formula  symmetry  theory  total magnetic moment per atom [μ_B/atom]
PtSnSi  R$\bar{3}$m, rhombohedral  PBEsol  0.0
La3FeO6  Cmc21  HSE06  0.5
Sr2(CN2)Cl2  C2/m  r²SCAN  0.0
LiInTe2  I-42d  HSE06+D3  0.0